First-principles data

| compound | symmetry | system | theory | surface energy [J m⁻²] |
|---|---|---|---|---|
| tetragonal CuPd₂ | I4/mmm | (102) surface plane | r2SCAN | 1.69 |